First-principles data

monoclinic ScCu3In2O6 (No. 12); PBE (remark: doubtful); directionally averaged hole effective mass (harmonic mean): 3.613 m_0
tetragonal InAlO3 (No. 140); PBE (remark: doubtful); directionally averaged hole effective mass (harmonic mean): 2.349 m_0
ZrSSe, 2D form, under an in-plane biaxial strain of +3%; GLLB-SC; directionally averaged hole effective mass (harmonic mean): 0.292 m_0
AlBN2 (P-3m1), at 2 GPa; PBE+D3(BJ); directionally averaged hole effective mass (harmonic mean): 2.590 m_0
hexagonal lanthanum oxysulphide; r2SCAN; directionally averaged hole effective mass (harmonic mean): 1.583 m_0
SnS2 (I4/m), -1.5% uniaxial strain along [001]; LDA; directionally averaged hole effective mass (harmonic mean): 0.946 m_0; elastic strain energy: 1.628 meV/atom; σ (uniaxial, tension positive): -1.339 GPa
monoclinic TiGe3O8 (No. 12), biaxially strained by +2% in the (010) plane, cell otherwise fixed; r2SCAN; directionally averaged hole effective mass (harmonic mean): 1.546 m_0; elastic strain energy: 10.51 meV/atom; average in-plane stress (tensile positive): 8.925 GPa
monoclinic HfGe2Si3N8 (No. 5), -2% biaxial strain parallel to (001); r2SCAN (remark: doubtful); directionally averaged hole effective mass (harmonic mean): 1.455 m_0
w-boron nitride, uniaxial [0001] strain of +3%, laterally clamped; PBE; directionally averaged hole effective mass (harmonic mean): 0.688 m_0; elastic strain energy: 15.63 meV/atom; σ (uniaxial, tension positive): 26.72 GPa
CaIn2AsP (P63mc); LAK; directionally averaged hole effective mass (harmonic mean): 0.183 m_0
elpasolite caesium silver bismuth chloride, -3.6% biaxial strain parallel to (111); LDA; directionally averaged hole effective mass (harmonic mean): 0.323 m_0; elastic strain energy: 10.21 meV/atom; average in-plane stress (tensile positive): -1.599 GPa
orthorhombic Ga2AlAs3 (No. 44); PBEsol+D3(BJ); directionally averaged hole effective mass (harmonic mean): 0.144 m_0
hexagonal SnTe (stannous telluride) (No. 194); GLLB-SC; directionally averaged hole effective mass (harmonic mean): 0.116 m_0; vs experiment: SnTe (distorted NaCl): hole mass 0.07 m_e
trigonal GeCSi2O8 (No. 143), 5 GPa; PBE; directionally averaged hole effective mass (harmonic mean): 1.910 m_0
orthorhombic Ba3HfTi2O9 (No. 25), +2.4% biaxial strain parallel to (100); PBE (remark: doubtful); directionally averaged hole effective mass (harmonic mean): 1.392 m_0; elastic strain energy: 10.82 meV/atom
GeSi3O8 (Pmmm), +2.4% biaxial strain in the (001) plane; vdW-DF-cx; directionally averaged hole effective mass (harmonic mean): 1.256 m_0; elastic strain energy: 21.75 meV/atom; average in-plane stress (tensile positive): 16.40 GPa
SnSi3C4 (P-43m), +0.5% biaxial strain in the (111) plane; mBJ+SOC; directionally averaged hole effective mass (harmonic mean): 0.723 m_0
rhombohedral MgCdSn2O6 (No. 146), +1% biaxial strain parallel to (0001); PBE; directionally averaged hole effective mass (harmonic mean): 2.259 m_0
monoclinic HfZr2O6 (No. 5), uniaxial strain ε = +1.2% along [100]; PBE (remark: doubtful); directionally averaged hole effective mass (harmonic mean): 2.184 m_0
Cd5STe4 (R3m); PBEsol (remark: doubtful: the gap is so narrow that the bands may be inverted); directionally averaged hole effective mass (harmonic mean): 0.118 m_0
tetragonal GeSi4C5 (No. 119); GFN1-xTB (tight binding) (remark: doubtful); directionally averaged hole effective mass (harmonic mean): 0.689 m_0
zinc-blende InP (F-43m); GLLB-SC; directionally averaged hole effective mass (harmonic mean): 0.173 m_0; vs experiment: hole mass 0.6 m_e (298 K, density-of-states)
HfZrSe4, sheet, +3% uniaxial strain along a shortest lattice vector, other dimensions held; LDA; directionally averaged hole effective mass (harmonic mean): 0.155 m_0
rock-salt LiCl (Fm-3m), +2.4% biaxial strain in the (110) plane; PBE (remark: doubtful); directionally averaged hole effective mass (harmonic mean): 1.180 m_0